orthorhombic silver indium fluoride (Ag2InF5) (Cmcm, orthorhombic); PBE0; calculated VBM–CBM gap 3.64 eV
monoclinic BClBrI (P2_1/m, monoclinic), -0.5% (010) biaxial strain; evGW0@r2SCAN; calculated VBM–CBM gap 6.68 eV
LaAu2Li2 (I4/mmm), -1.6% biaxial strain in the (001) plane; HSE06; calculated VBM–CBM gap 0.00 eV
monoclinic Hf2NbVO8F2 (Cm, monoclinic); TASK; calculated VBM–CBM gap 3.93 eV
monoclinic PbGe2H6 (C2/m, monoclinic); OFR2; calculated VBM–CBM gap 0.23 eV
orthorhombic Li2HgSiS2Se2 (Fmm2, orthorhombic); B1WC; calculated VBM–CBM gap 2.33 eV
MgCdZn2O4 (Pmm2); B3PW91; calculated VBM–CBM gap 2.60 eV
C4H12CuN2O4 (P21/c), at 2 GPa; optB86b-vdW+U; calculated VBM–CBM gap 2.46 eV
monoclinic MgZn2HgSTe3 (Pm, monoclinic); PBEsol; calculated VBM–CBM gap 0.25 eV
Ge2S3H2 (R-3); HSE06+D3; calculated VBM–CBM gap 3.69 eV
triclinic InAl4AsPSb3 (P1, triclinic), P1 configuration, 80% heteroatomic pairs; PBEsol; calculated VBM–CBM gap 0.76 eV
Pd6SbTe2 (I4mm), at 7.5 GPa; HSE06; calculated VBM–CBM gap 0.00 eV
Ti3W2Rh (P4/mmm); OFR2; calculated VBM–CBM gap 0.00 eV
orthorhombic CBr2Se4 (Pna2_1, orthorhombic), P = 1 GPa; r2SCAN+D3(BJ); calculated VBM–CBM gap 1.51 eV
monoclinic Nb3W6Mo2 intermetallic (C2/m, monoclinic), at the lattice parameters of V3W6Mo2; HSE06; calculated VBM–CBM gap 0.00 eV
monoclinic Al5Ga3Sb4As4 (Cm, monoclinic); CAM-B3LYP; calculated VBM–CBM gap 2.98 eV
β′-TaRu, -1% (100) biaxial strain; PBEsol+DMFT; calculated VBM–CBM gap 0.00 eV
Ti2PtPdGa2 (P-6m2); r2SCAN; calculated VBM–CBM gap 0.00 eV
monoclinic rhodium titanium germanide (Rh10TiGe5) (Pm, monoclinic); r2SCAN; calculated VBM–CBM gap 0.00 eV
triclinic C2H8ClNOGe (P-1, triclinic), at the lattice parameters of C2H8ClNOSi; HSE06+D3(BJ); calculated VBM–CBM gap 5.39 eV
ScPtNiCu (Pmmm); PBEsol+DMFT; calculated VBM–CBM gap 0.00 eV
rhombohedral Ti6Mo7 intermetallic (R-3m, rhombohedral), at the lattice parameters of Ti6Cr7; r2SCAN; calculated VBM–CBM gap 0.00 eV
trigonal zirconium titanium tin selenide (Zr2TiSn2Se10) (P3m1, trigonal), -1.6% uniaxial strain parallel to [1-100]; MVS; calculated VBM–CBM gap 0.39 eV
monoclinic C5H8F4N2O (C2/c, monoclinic), P = 1 GPa; LDA; calculated VBM–CBM gap 3.99 eV
Ba2Sc2P2O (I4/mmm); PBEsol; calculated VBM–CBM gap 0.00 eV
trigonal Al3SbAs2 (P-3m1, trigonal); HSE06; calculated VBM–CBM gap 0.00 eV
BiInSb2Te6 (C2), Imm2 order with 67% unlike pairs; r2SCAN; calculated VBM–CBM gap 0.00 eV
rhombohedral Sn2GeSe6 (R-3, rhombohedral); vdW-DF-C09; calculated VBM–CBM gap 0.00 eV
Ca2Ag2PbSn3 (Cm), at 0.5 GPa; HSE06; calculated VBM–CBM gap 0.00 eV
Zr6RuRh (I4/mmm); HSE06; calculated VBM–CBM gap 0.00 eV
VPd3 (Pm-3m), +4.5% uniaxial strain along [001], other dimensions held; PBEsol; calculated VBM–CBM gap 0.00 eV
sodium chloride (NaCl), +2.25% equibiaxial strain in (110), other strain components zero; LDA; calculated VBM–CBM gap 4.75 eV; vs observed: unstrained NaCl (Fm-3m): band gap = 9.1 eV